Calculated properties

MACE-MPA-0 (machine-learned potential) run on NbInO₄ (Cmmm) finished: enthalpy of formation = -2.30 eV per atom
LDA (VWN) run on V₂TaC₂ (R3̄m) finished: calculated band gap = 0.00 eV
r2SCAN+D4 run on ordered Cd₀.₂₅Zn₀.₇₅O (P4̄m2) (remark: doubtful) finished: static ε_r = 10.4
DFT-PBEsol run on Ga₂Ni₃Mn (P3̄m1), -1.5% (0001) biaxial strain finished: near-Fermi-level density of states (DOS, window half-width ≈ 0.2 eV) = 0.579 states/eV per atom, degree of spin polarisation around E_F = -24.82 %, largest single-site spin moment (m_max) = 3.202 μB, energy relative to the unstrained structure = 6.478 meV atom⁻¹, ⟨σ_∥⟩ (tension positive) = -6.029 GPa
DFT-PBEsol run on Ga₂InP₃ (I4̄m2), +1.5% (001) biaxial strain finished: calculated band gap = 1.07 eV
hybrid DFT (HSE06) run on Co₃Ru₃TiTa (P4mm) finished: enthalpy of formation = 0.04 eV per atom
PBEsol+DMFT run on A15 Nb₃Si finished: largest lasting magnetic moment of any d shell in the paramagnetic regime = 0.144 μB, maximum equal-time d-shell moment = 1.727 μB, quasiparticle mass enhancement = 1.113
hybrid DFT (HSE06) run on PbTiMg₂ (C2/m) finished: calculated band gap = 0.00 eV